First-principles data

Ba4CuSb3O12 (Im-3m) by r2SCAN (remark: without LO-TO splitting) → highest Γ-point phonon frequency 629 cm^-1
Mn2CaPN (Cmcm, No. 63) by r2SCAN (remark: without LO-TO splitting) → highest Γ-point phonon frequency 725 cm^-1
Mg2MnTaO6 (P1) by r²SCAN+U (remark: without LO-TO splitting) → highest Γ-point phonon frequency 787 cm^-1
BiCuO3 (Pnma) by r2SCAN (remark: without LO-TO splitting) → highest Γ-point phonon frequency 687 cm^-1